Simulation summary

We ran r2SCAN+rVV10 on Ag2Hg2GeO5 (P-4) and found that its magnetization M is 0.00 μB per atom.
We ran r2SCAN+U on Ag2HfVO5 (Pna21) and found that its magnetization M is 0.00 μB per atom.
We ran r2SCAN+U on Cu2ZrRuO6 (Ibca) and found that its magnetization M is 0.00 μB per atom.
When Sn3Sb2Te6 (R-3m) is calculated with r2SCAN+rVV10, the magnetization M is 0.00 μB per atom.
We ran r2SCAN meta-GGA on CaCl2 (calcium dichloride) (Fm-3m, no. 225) and found that its magnetization M is 0.00 μB per atom.
When Nb4VSe8 (P63/mmc) is calculated with r2SCAN+rVV10 (remark: the magnetic order is undecided), the magnetization M is 0.00 μB per atom.
When Al3B (P-6m2) is calculated with r2SCAN meta-GGA, the magnetization M is 0.00 μB per atom.
We ran r2SCAN+rVV10 on magnesium zinc beryllium sulfide (MgZnBeS3) (Pna21, no. 33) and found that its magnetization M is 0.00 μB per atom.
When RuSF2 (C2/m, no. 12) is calculated with r2SCAN+rVV10, the magnetization M is 0.00 μB per atom.
We ran r2SCAN meta-GGA on barium molybdenum antimonide (BaMo4Sb12) (Im-3, no. 204) and found that its magnetization M is 0.58 μB per atom.
We ran r2SCAN+rVV10 on scandium tin oxide (Sc2SnO5) (P63/mmc, no. 194) and found that its magnetization M is 0.00 μB per atom.
We ran r2SCAN+rVV10 on cobalt silver arsenide (CoAgAs) (P21/c, no. 14) and found that its magnetization M is 0.06 μB per atom.
When magnesium gold sulfide (MgAu2S2) (P3121, no. 152) is calculated with r2SCAN+rVV10, the magnetization M is 0.00 μB per atom.
We ran HSE06 hybrid DFT on LaSbO3 (Pnma, no. 62) and found that its magnetization M is 0.00 μB per atom.
We ran r2SCAN+U on Ni3SiO5 (R-3m, no. 166) (remark: the magnetic order is undecided) and found that its magnetization M is 0.17 μB per atom.
We ran r2SCAN meta-GGA on gallium ruthenium niobium oxide (GaRuNbO6) (P21, no. 4) and found that its magnetization M is 0.00 μB per atom.